According to hybrid DFT (HSE06), Fe on C's site in C (Fd-3m) (charge +1, spin 1/2, about D2d symmetry, nucleus: C with 4 C at 1.53 to 1.54 Å, 3.91 Å from the atom with the most spin, mean of 8 alike) has a principal ¹³C hyperfine coupling constant of smallest magnitude of -2.01 MHz, a principal ¹³C hyperfine coupling constant of intermediate magnitude of -2.08 MHz, a largest-magnitude principal value of the ¹³C hyperfine tensor of -3.05 MHz and a core polarisation term of the ¹³C isotropic HFCC of 0.63 MHz.